Formula	Symmetry	System	Method	Remark	Result
bismuth scandium oxide	R3c	O vacancy defect (Vac_O)	r²SCAN with HSE06 band edges	further charges may be stable	emission width at 300 K (hole capture at charge 0) 0.53 eV
monoclinic HfO2	P21/c	La on Hf's site next to Sr on Hf's site	HSE06	the host may rearrange around La_Hf–Sr_Hf(0); shallow levels aren't counted	highest stable charge 0 e
rock-salt scandium monosulphide(110)	-	terminated by a half layer of ScS, with ScS beneath	r²SCAN	-	surface energy 0.96 J/m2
K(NH3)2NH2	C2221	(100) surface, ending in 2 H over 2 H, N, 2 H, 2 N, 2 H and 2 K, from the bulk band edges	r²SCAN+rVV10	-	ionization energy 4.49 eV
MoTaS4	Cm	-	r²SCAN+rVV10	-	energy of formation -1.09 eV/atom
In2HgCu2S5(100)	Cm	terminated by a half layer of HgS, with CuS beneath and, on the other side, terminated by a half layer of HgS, with In beneath	r²SCAN	-	mean surface energy 0.58 J/m²; mean tensile surface stress averaged over directions 0.6 N/m
ZnTmCsTe3	Cmcm	Zn-on-Tm antisite (Zn_Tm), in the growth limit that most favours this defect	r²SCAN+rVV10 with HSE06 band edges	further charges may be stable	formation energy with Fermi level in mid gap 0.49 eV
InPt2Sr2(001)	C2/c	terminated by a half layer of In, with Sr beneath	r²SCAN	-	work function 2.87 eV